DFT results

We ran HSE on a cadmium dopant on a gallium site (Cd(Ga)) (next to 6 Ga, 1 Pd and 7 Ru) in monoclinic Ru5PdGa6 intermetallic [C2/m, No. 12] (1 of 12 replaced) and found that its density of states N(E) averaged over approximately E_F ± 0.4 eV is 0.389 states/eV per atom.